Computed values

crystal, space group, system, functional, remark, result
Ga₄Al₄P₃As₅, "Cm, #8", -, DFT-HSE06, -, theoretical direct band gap 2.340 eV
YHBrI, "P6₃mc, #186", +2% uniaxial strain along [0001], HSE06+D3, without LO-TO splitting, ω_max(Γ) 1024 cm-1
SrCuGe, P63/mmc, -, M06-SX, -, density of states within about 0.2 eV of the Fermi energy 0.317 states/eV per atom
Mn₂Mo, "Fmmm, #69", -, DFT-r2SCAN, doubtful, magnetization M 1.66 μB per atom
bismuth antimonate, "I4₁/a, #88", -, DFT (LDA), -, theoretical band gap 2.14 eV
CaCoCu₂, "R3m, #160", -, DFT-r2SCAN, -, D_calc 5.139 g/cm^3; mean NN distance 2.512 Å; unit cell dimension a 4.118 Å; c 14.92 Å; ⟨d⟩ from the Co site to its 7 NNs 2.499 Å
Na2PdF6, P-3m1, -, DFT-HSE06, -, E_f -2.06 eV per atom
Al₅Ga, "Cmmm, #65", -, PET-MAD-S 1.6 (machine-learned potential), -, average volume per atom 16.0 Å^3/atom
Sr2Bi2O7, Imma, -, DFT-PBEsol, doubtful, direction-averaged hole mass mh (harmonic mean) 1.918 m0
Ga2Al2PAs3, Fmm2, -0.75% biaxial strain in the (001) plane, DFT-r2SCAN, -, average volume per atom 22.0 Å^3/atom
HfWGaC, P-3m1, -, DFT-r2SCAN, -, D_calc 12.61 g/cm^3; mean NN distance 2.331 Å; unit cell dimension a 3.188 Å; c 13.28 Å; ⟨d⟩ from the W site to its 3 NNs 2.142 Å
SrV2O6, C2/m, on the lattice of BaV2O6, PET-OMat-S (machine-learned potential), -, lowest optical-branch frequency at the BZ center (negative for an imaginary mode) 85.69 cm-1
MgHgZn₂Se₄, "P3m1, #156", on the lattice of MgHgZn2S4, DFT (LDA), -, theoretical band gap 0.70 eV
ruthenium monoboride, "P6̄m2, #187", "+3.6% biaxial strain in the (11-20) plane, other dimensions held", DFT-PBEsol, -, lowest optical-branch frequency at the BZ center (negative for an imaginary mode) 459.0 cm-1
MgZnSSe, Pmm2, -, PET-MAD-S 1.6 (machine-learned potential), -, average volume per atom 22.7 Å^3/atom
Ga₂IClBr₄, "P1, #1", -, rev-vdW-DF2, -, E_f -1.02 eV per atom
3R graphite (carbon), -, at 1.5 GPa, GFN1-xTB (tight binding), -, lowest optical-branch frequency at the BZ center (negative for an imaginary mode) 760.2 cm-1
bismuth oxyselenide, "I4/mmm, #139", -, DFT (LDA), -, theoretical band gap 0.38 eV
CuHgInTe₃, "P1, #1", -, DFT-r2SCAN, -, unit cell dimension a 4.479 Å; b lattice parameter 6.360 Å; c 7.774 Å; D_calc 6.594 g/cm^3; mean NN distance 2.659 Å; average distance between Te and its 4 nearest neighbours 2.756 Å
Hf₂Mn₃Ga, "R3̄m, #166", -, PET-OMat-S (machine-learned potential), -, E_f -0.34 eV per atom
Pb2STe, I-42d, -, PET-OMAD-S (machine-learned potential), without LO-TO splitting, ω_max(Γ) 188 cm-1
Ga₃NPSb, "P3m1, #156", -, PET-MAD-S 1.6 (machine-learned potential), -, elastic constant C44 34.63 GPa; Hill-averaged Poisson ratio 0.332; aggregate compressional wave velocity VP 4.651 km s⁻¹; transverse acoustic velocity vT in polycrystalline form 2.334 km s⁻¹; θD from the mean sound velocity 288.4 K
Ga₄NP₂Sb, "P3m1, #156", -1% uniaxial strain along [1-100], DFT-r2SCAN, -, average volume per atom 19.8 Å^3/atom
BaSr₂S₃, "Immm, #71", -, DFT-PBEsol, -, direction-averaged hole mass mh (harmonic mean) 0.521 m0; GH 30.77 GPa; isotropic Young's modulus in the Voigt–Reuss–Hill (VRH) scheme 76.72 GPa; Hill-averaged Poisson ratio 0.247; aggregate compressional wave velocity VP 4.788 km s⁻¹